Computed values

| compound | system | method | remark | thermochemical threshold at 0 K [eV] |
|---|---|---|---|---|
| gas-phase dissociative ionization e⁻ + Mo(NtBu)Cl2 → MoCl2 + NtBu⁺ (rearranged) + 2 e⁻ | - | B2GP-PLYP-D3(BJ)//ωB97X-D3(BJ) | not checked against measurements | 11.30 |
| polar dissociation of an isolated CF2BrCF2Br molecule to CF2BrCFBr⁺ and F⁻ by electron impact | parent molecule: 1,2-dibromotetrafluoroethane | PBE0-D3(BJ)//ωB97X-D3(BJ) | not checked against measurements | 9.95 |
| the gas-phase dissociative ionization e⁻ + W(tBu)F5 → W(tBu)F4⁺ + F + 2 e⁻ | - | r2SCAN-D4//ωB97X-D3(BJ) | not checked against measurements | 12.10 |
| reaction CHFI(g) + e⁻ → CHF(g) + I⁻(g) | - | B2GP-PLYP-D3(BJ)//ωB97X-D3(BJ) | not checked against measurements | -0.75 |